{"compound": "hydroxylated α-cristobalite SiO₂(101) (single silanols, 4.9 OH/nm²)", "system": "band of the Hf-O stretch of OH bonded to Hf and Ta (mixed with the Ta-O stretch of OH bonded to Hf and Ta; one mode per cell) at the reacting site after the step Ta-O-H* + HfCl4 → Ta-O-HfCl3* + HCl (earlier: TaCl5 binds at O-H and loses Cl as HCl, then H2O replaces the grafted group's Cl with OH, releasing HCl (four times)), 1.6 nm² cell", "method": "GGA-PBEsol", "remark": "not checked against measurements; the product may have lower forms", "infrared intensity (per cell, field normal to the surface) [km/mol]": 0.6}